Calculated properties

## monoclinic zirconium dioxide, C–Si defect pair (C$_\text{O}$–Si$_\text{Zr}$), charge -1, spin 1/2, on the O site with 4 Zr at a mean 2.21 Å, about C1 symmetry, nucleus: O with 3 Zr at 2.03 to 2.13 Å, 2.71 Å from the atom with the most spin
PBEsol on HSE06 geometries results
remark: this charge is never the stable one
¹⁷O Fermi contact term: -6.80 MHz
A$_{dip}$(¹⁷O) (A∥ = A$_{iso}$ + 2A_dip): -2.64 MHz
C$_{Q}$(¹⁷O): -1.14 MHz
integrated spin magnetization in the atom's Voronoi volume: 0.019 electrons

## HZO (Pc, No. 7), Ga–vacancy defect pair (Ga$_\text{Hf}$–Vac$_\text{O}$), polar orthorhombic phase, Hf and Zr in alternate (001) planes, charge 0, spin 1/2, on the O site with 2 Hf and 1 Zr at a mean 2.11 Å, about C1 symmetry, nucleus: O with 1 Hf at 2.03 Å, 1 Ga at 2.05 Å and 1 Zr at 2.15 Å, 2.05 Å from the atom with the most spin
r2SCAN on HSE06 geometries results
remark: this charge is never the stable one; in a test radical the isotropic part was over 25% off the all-electron value
¹⁷O Fermi contact term: -79.0 MHz
A$_{dip}$(¹⁷O) (A∥ = A$_{iso}$ + 2A_dip): -12.6 MHz

## rutile germania, W atom occupying a Ge lattice site, charge +1, spin 1/2, about D2h symmetry, nucleus: O with 3 Ge at 1.85 to 1.92 Å, 4.51 Å from the atom with the most spin, mean of 4 alike
HSE06 results
¹⁷O Fermi contact term: -1.37 MHz
A$_{dip}$(¹⁷O) (A∥ = A$_{iso}$ + 2A_dip): -0.51 MHz
C$_{Q}$(¹⁷O): 7.89 MHz
asymmetry parameter of the electric-field-gradient (EFG) tensor: 0.12
integrated spin magnetization in the atom's Voronoi volume: 0.002 electrons
spin-up minus spin-down p occupation in the atom's PAW sphere: 0.002 electrons

## theta-aluminum oxide, Ga–H defect pair (Ga$_\text{Al}$–H$_\text{i}$), charge 0, spin 1/2, on the Al site with 4 O at a mean 1.77 Å, about C1 symmetry, nucleus: O with 1 Ga at 1.89 Å and 3 Al at 1.93 to 1.98 Å, 2.28 Å from the atom with the most spin
PBEsol on HSE06 geometries results
remark: this charge is never the stable one
¹⁷O Fermi contact term: -34.9 MHz
A$_{dip}$(¹⁷O) (A∥ = A$_{iso}$ + 2A_dip): -6.76 MHz
C$_{Q}$(¹⁷O): -2.27 MHz
integrated spin magnetization in the atom's Voronoi volume: 0.041 electrons

## monoclinic HfO2 (P21/c), In on Hf's site next to Sn on Hf's site, charge 0, spin 1/2, about C1 symmetry, nucleus: O with 3 Hf at 2.04 to 2.19 Å, 2.68 Å from the atom with the most spin
PBEsol on HSE06 geometries results
remark: a lower, rearranged state exists
¹⁷O Fermi contact term: -7.21 MHz
A$_{dip}$(¹⁷O) (A∥ = A$_{iso}$ + 2A_dip): -13.1 MHz
integrated spin magnetization in the atom's Voronoi volume: 0.084 electrons

## hexagonal La2O3 (P-3m1), Si on La's site next to interstitial O, charge +2, spin 1/2, about Cs symmetry, nucleus: O with 4 La at 2.34 to 2.41 Å and 1 O at 2.58 Å, 2.58 Å from the atom with the most spin
PBEsol on HSE06 geometries results
¹⁷O Fermi contact term: -4.96 MHz
A$_{dip}$(¹⁷O) (A∥ = A$_{iso}$ + 2A_dip): -8.71 MHz
C$_{Q}$(¹⁷O): 0.43 MHz
integrated spin magnetization in the atom's Voronoi volume: 0.056 electrons

## monoclinic gallium(III) oxide, Ti–O defect pair (Ti$_\text{Ga}$–O$_\text{i}$), charge 0, spin 1/2, on the Ga site with 6 O at a mean 2.00 Å, about C1 symmetry, nucleus: O with 3 Ga at 1.84 to 1.93 Å, 2.24 Å from the atom with the most spin
r2SCAN on HSE06 geometries results
remark: this charge is never the stable one; in a test radical the isotropic part was over 25% off the all-electron value
¹⁷O Fermi contact term: -35.7 MHz
A$_{dip}$(¹⁷O) (A∥ = A$_{iso}$ + 2A_dip): -18.9 MHz

## alpha-quartz silicon dioxide, S–vacancy defect pair (S$_\text{O}$–Vac$_\text{Si}$), charge -1, spin 1/2, about C1 symmetry, nucleus: O with 2 Si at 1.61 to 1.80 Å, part of the defect, 2.74 Å from the atom with the most spin
HSE06 results
remark: this charge is never the stable one
¹⁷O Fermi contact term: 1.97 MHz
A$_{dip}$(¹⁷O) (A∥ = A$_{iso}$ + 2A_dip): -0.69 MHz
C$_{Q}$(¹⁷O): -6.67 MHz
asymmetry parameter of the electric-field-gradient (EFG) tensor: 0.20
integrated spin magnetization in the atom's Voronoi volume: 0.002 electrons
spin-up minus spin-down p occupation in the atom's PAW sphere: 0.001 electrons

## wurtzite zinc(II) oxide (P6$_{3}$mc, No. 186), Cu–Na defect pair (Cu$_\text{Zn}$–Na$_\text{Zn}$), charge 0, spin 1, about Cs symmetry, nucleus: O with 1 Cu at 1.93 Å and 3 Zn at 1.99 to 2.02 Å, 1.93 Å from the atom with the most spin
r2SCAN on HSE06 geometries results
remark: in a test radical the isotropic part was over 25% off the all-electron value
¹⁷O Fermi contact term: -8.94 MHz
A$_{dip}$(¹⁷O) (A∥ = A$_{iso}$ + 2A_dip): 4.50 MHz

## rutile titania (P4$_{2}$/mnm, No. 136), Co atom occupying a Ti lattice site, charge -2, spin 3/2, about D2h symmetry, nucleus: O with 3 Ti at 1.95 to 1.97 Å, 4.53 Å from the atom with the most spin, mean of 2 alike
HSE06 results
¹⁷O Fermi contact term: -0.18 MHz
A$_{dip}$(¹⁷O) (A∥ = A$_{iso}$ + 2A_dip): -0.18 MHz
C$_{Q}$(¹⁷O): 1.59 MHz
asymmetry parameter of the electric-field-gradient (EFG) tensor: 0.65
integrated spin magnetization in the atom's Voronoi volume: 0.002 electrons